[PBE] La2YAl3O9 (space group P-3m1, No. 164), uniaxial [11-20] strain of +1.6%: orientationally averaged effective hole mass (harmonic average) = 0.880 mₑ, ΔE vs. the undeformed cell = 2.767 meV per atom, σ (uniaxial, tension positive) = 5.077 GPa
[PBE+U] PbFeCr4O8 (space group I-4m2): magnetic moment = 0.29 μ_B/atom